crystal, space group, case, functional, mean nearest-neighbour (NN) spacing [Å], distance from tellurium to the closest atom in its first coordination shell [Å], maximum first-shell Te–neighbour separation r_max [Å]
monoclinic diarsenic tritelluride, #12, "under uniaxial strain of +1.6% in the [100] direction, other dimensions fixed", PBE+D3(BJ), 2.747, 2.680, 3.138